crystal	symmetry	case	theory	remark	surface energy [J/m²]
CoGaAl2O6	Cm	(20-1) surface, no spin	r2SCAN meta-GGA	-	1.2
Y3Pd2	R-3	(10-10) surface	r2SCAN meta-GGA	-	1.1
Tl2ZnCl4 (thallium tetrachlorozincate)	Pnma	(201) surface	r²SCAN+rVV10	-	0.3
Ti2Si2O7 (111)	C2/m	-	r2SCAN meta-GGA	-	1.1
Cs3Ag2H4Br4F5	P-42m	(100) surface	r²SCAN+rVV10	-	0.2
Rb4AsCl3 (010)	P2_1	-	r²SCAN+rVV10	may be polar	0.2
LiVIr2 (331)	Fm-3m	-	r²SCAN+rVV10	-	3.2
Ge3SiO (10-11)	P3	-	r2SCAN meta-GGA	may be polar	1.2
ZnBe2N2	R-3m	(10-11) surface	r2SCAN meta-GGA	-	0.7
Mg2PdTe2 (100)	I-42d	-	r2SCAN meta-GGA	-	0.5
TiMo7N12 (023)	Cm	-	GGA-PBEsol	-	1.9
Ba4Sr4Ca4H5F19 (113)	P-42m	-	r2SCAN meta-GGA	-	0.5